- Hf2FeSi [Amm2]: PBEsol+DMFT maximum long-time d-shell magnetic moment in the paramagnetic phase 0.345 Bohr magnetons, highest instantaneous on-site magnetic moment of the d electrons 1.795 Bohr magnetons, quasi-particle mass in units of the bare band mass 1.303
- MgBe7S5Se3 [P3m1]: vdW-DF2 direction-averaged hole mass m_h (harmonic mean) 0.600 m_e, median optical excitation energy 7.071 eV
- Sr3V2O8 [C2, monoclinic], (001) in-plane biaxial strain of +1.6%: DFT-PBEsol (remark: doubtful) direction-averaged hole mass m_h (harmonic mean) 3.210 m_e
- MgHgGe2P4 [I-4, tetragonal], -1.2% [001] uniaxial strain: DFT-HSE06 calculated VBM–CBM gap 1.86 eV
- Ag3InGa2Se6 [C2/m, monoclinic], uniaxial strain ∥ [100]: +4.5%, transverse dimensions constant: DFT-r2SCAN DOS near E_F (about ±0.4 eV) 0.243 states/eV per atom, energy difference ΔE with respect to the unstrained lattice 11.46 meV/atom, axial stress under uniaxial loading (tensile positive) 3.357 GPa
- Cd2Mg4S5Se [P3m1, trigonal]: PET-OMat-S (machine-learned potential) B_0 52 GPa
- Sc2SeTe2 [R3m, rhombohedral], (0001) biaxial strain, ε_∥ = +2.4%, ε_⊥ = 0: rev-vdW-DF2 calculated VBM–CBM gap 0.50 eV
- NpPt2Ge2 [I4/mmm, tetragonal]: MGGAC (remark: not the ground state) net magnetization 0.90 μB per atom
- BeCd3S4 [I-42m, tetragonal], -1% [110] uniaxial strain: DFT-HSE06 calculated VBM–CBM gap 2.70 eV
- Au7AgCoSn3 [Imm2]: optPBE-vdW (remark: doubtful) DOS near E_F (about ±0.4 eV) 0.488 states/eV per atom, near-E_F spin polarization -36.97 %
- MnNi2Ga3 [P4/mmm, tetragonal]: DFT-HSE06 (remark: not the ground state) calculated VBM–CBM gap 0.00 eV
- Ti4W5 [I4/mmm, tetragonal]: r2SCAN+SOC volume per atom 16.1 Å^3/atom